Simulation summary

bare Ru(0001) as against amorphous HfO2 with 6.7 × 10¹⁴ OH/cm², initial uptake of tricarbonyl(trimethylenemethane)ruthenium after the inhibitor butanal (100 Pa; a full layer wherever it stays), at 10 Pa precursor
functional: transition-state theory on rev-vdW-DF2//r2SCAN+rVV10 (no better than guessing on published processes)
remark: this method missed its lab check on sticking probabilities; first steps on ideal surfaces, not a film's selectivity; one patch of a glass that a learned potential made; the limits are for a further step that takes 1 s or no time; this approach missed its lab check on selectivity; uptake on HfO2 is rough; uptake on Ru(0001) may be too high
lower limit of the common logarithm of the Ru(0001)-to-HfO2 uptake-rate ratio at 150 °C: 0.1
lower limit of the common logarithm of the Ru(0001)-to-HfO2 uptake-rate ratio at 250 °C: 0.2
lower limit of the common logarithm of the Ru(0001)-to-HfO2 uptake-rate ratio at 350 °C: 0.2
upper bound of log_10(r_Ru(0001)/r_HfO2), r = uptake rate, at 150 °C: 2.6
upper bound of log_10(r_Ru(0001)/r_HfO2), r = uptake rate, at 250 °C: 2.6
upper bound of log_10(r_Ru(0001)/r_HfO2), r = uptake rate, at 350 °C: 2.0